First-principles data

Q: What does r2SCAN give for monoclinic Sn2SiGe5C2 (Cm, #8)?
A: The nearest-neighbor distance averaged over Si atoms is 2.351 Å and the nearest-neighbor distance averaged over Ge atoms is 2.181 Å.

Task: estimate the r2SCAN result for monoclinic Ge10Sn3SiC2 (Cm, #8).
Answer: nearest-neighbor distance averaged over Si atoms 2.029 Å and nearest-neighbor distance averaged over Sn atoms 2.272 Å